First-principles data

pristine (010) facet of Pnma NiSi (smallest lattice constant b), surface Si atom (bonded to 4 Ni and Si, and to N of the adsorbate; 0.2 Å above the adsorbate-free surface's top heavy atom; one of 2 alike) beside reacted N2H4 (split into 2 × NH2 (on Si)), surface concentration Γ = 0.89 nm⁻² by r2SCAN+rVV10 (remark: the thin slab distorts; the surface is metastable, as it has a lower form; other products may be lower) → minimum bond distance r_min(Si–Ni) 2.26 Å, maximum Si–Ni bond length 2.49 Å, interatomic distance between bonded Si atoms 2.49 Å, Si–N bond length to the adsorbate 1.71 Å